Computed values

At the r2SCAN+rVV10 level, tetragonal Br₇Cs₃Ir (space group No. 127) shows a sizes of spin moments (with spin-orbit coupling, Ir) of 0.11 μB.
At the r2SCAN + spin-orbit coupling level, monoclinic Cu₂P₇ (space group No. 12) (remark: The undoped crystal's own electrons and holes change the coefficient by 10 μV/K or more up to 10¹⁸ per cm³ at 900 K, and the second set's often at heavier doping and lower temperature too. Those values hang on the gap, and on giving electrons and holes the same relaxation time. r2SCAN usually makes a gap too narrow) shows a undoped Seebeck coefficient (best conducting, 600 K) of 105 μV/K and a undoped Seebeck coefficient (second, 600 K) of 11 μV/K.